Calculated properties

## Na6SbBi (P-6m2, No. 187), -1% [0001] uniaxial strain
r2SCAN results
computed lowest direct band-gap energy E_dir: 0.644 eV